1. reaction 1/2 [RhCl(PF3)2]2(g) + 1/2 H2(g) → Rh(s) + 2 PF3(g) + HCl(g): ωB97M-V with measured sublimation enthalpies (remark: this method missed its lab check) reaction enthalpy at 298 K 0.63 eV
2. Al0.67Sc0.33N in the zinc blende structure with zinc occupying 8.33% of the cation sites and oxygen 8.33% of the anion sites, fully relaxed, single Al28Sc16Zn4N44O4 SQS: LDA (remark: not checked against measurements) energy relative to the wurtzite phase 106.6 meV per formula unit
3. AlN (aluminum nitride), B–Li complex (B_{Al}–Li_{Al}), charge -1, spin 1/2, about C1 symmetry, nucleus: N with 4 Al at 1.88 to 1.90 Å, 2.93 Å from the atom with the most spin: DD-PBE0 on HSE06 geometries isotropic ¹⁴N hyperfine coupling a 1.87 MHz, axial ¹⁴N hyperfine coupling b (A∥ = a + 2b) 1.43 MHz, quadrupole coupling eQVzz/h of ¹⁴N -0.10 MHz, net spin on the atom (in its Voronoi cell) 0.023 electrons
4. bare wurtzite ZnO(10-10), ordered monolayer of the thiol C11H24OS (R-SH → RS* + H*, R = 11-hydroxyundecyl, H* on a surface anion): BEEF-vdW on rev-vdW-DF2 geometries (remark: not checked against measurements; a small difference, which magnifies errors) reaction energy per added molecule (on going from 2.98 to 3.98 per nm², negative if favourable) -2.1 eV, reaction energy per added molecule (on going from 3.98 to 4.47 per nm², negative if favourable) -1.4 eV